Calculated properties

Na₃VO₄ (sodium orthovanadate) (I4̄2m, tetragonal), no spin by DFT-r2SCAN → density 2.79 g/cm³, cohesive energy 4.70 eV/atom; vs observed: Na3VO4 (cubic): density = 2.722 g/cm³
Na₂SiB₃ (R3̄m, rhombohedral) by DFT-PBE → volume 14.9 Å³/atom
LuCd₂TaO₆ (R3, rhombohedral) by r2SCANh → energy of formation -2.60 eV/atom
Sr₂SiO₄ (strontium orthosilicate) (Fddd, orthorhombic), no spin by DFT-r2SCAN → energy of formation -3.24 eV/atom; vs observed: Sr2SiO4 (phase not stated): formation enthalpy = -3.4097 eV/atom (298 K)
sulvanite-type Cu3NbS4 (P-43m) by DFT-HSE06 → energy of formation -0.74 eV/atom
LiLu₂NbO₆ (Pmn2₁, orthorhombic) by DFT-HSE06 → calculated band gap 5.24 eV
PdPtS₂ (Pmmm, orthorhombic) by rev-vdW-DF2 → volume 18.8 Å³/atom
NaCaFe₄P₄ (Cmmm, orthorhombic) by r2SCAN+rVV10 → energy of formation -0.59 eV/atom
CeNi₄Pb (F4̄3m, cubic) by DFT-r2SCAN → volume 15.0 Å³/atom
He2NiO2 (R-3m) by r2SCAN+rVV10 → density 2.66 g/cm³, cohesive energy 2.66 eV/atom
ZnSn₂Cl₆ (P2₁/c, monoclinic) by r2SCAN+rVV10 → volume 24.3 Å³/atom
Ti₅CuAs₃ (P6₃/mcm, hexagonal) by DFT-r2SCAN → net moment 0.00 μB/atom